Simulation summary

formula  symmetry  system  theory  result
ZnNi2La2 (100) surface  C2/c, #15  -  RPBE  adsorption energy of N by RPBE -1.66 eV
Al2PdLa (010) surface  Cmcm, #63  -  RPBE  adsorption energy of N by RPBE -1.76 eV
α-WB (112) surface  -  -  RPBE  adsorption energy of N by RPBE -0.52 eV; adsorption energy of O by RPBE -0.61 eV; adsorption energy of N less that of O by RPBE 0.10 eV
ErFe4Ge2  Pnnm  (110) surface  RPBE  adsorption energy of N by RPBE -0.80 eV; adsorption energy of O by RPBE -1.61 eV; adsorption energy of N less that of O by RPBE 0.81 eV
LaEuRu6B4  Pmmm  (001) surface  RPBE  adsorption energy of N by RPBE -1.29 eV; adsorption energy of O by RPBE -1.16 eV; adsorption energy of N less that of O by RPBE -0.13 eV
In3Ag2PdY3 (11-21) surface  P-6, #174  -  RPBE  adsorption energy of N by RPBE -0.95 eV
PtIr2OsNi2 (103) surface  P4/mmm, #123  -  RPBE  adsorption energy of N by RPBE -0.45 eV; adsorption energy of O by RPBE 0.35 eV; adsorption energy of N less that of O by RPBE -0.80 eV
BiBa2 (10-11) surface  P6_3/mmc, #194  -  RPBE  adsorption energy of N by RPBE -1.36 eV